Calculations on a F<sub>O</sub>-Ti<sub>Mg</sub> pair in B1 magnesium oxide (charge 0, spin 3/2, about Cs symmetry, nucleus: F with 3 Mg at 2.00 to 2.04 Å and 1 Ti at 2.28 Å, part of the defect, 2.28 Å from the atom with the most spin) with DD-PBE0 on HSE06 geometries yield a Fermi contact hyperfine constant for ¹⁹F of 203 MHz, a ¹⁹F dipolar hyperfine coupling T (A∥ = A<sub>iso</sub> + 2T) of -12.6 MHz and an atomic spin population (Voronoi partitioning) of 0.117 electrons.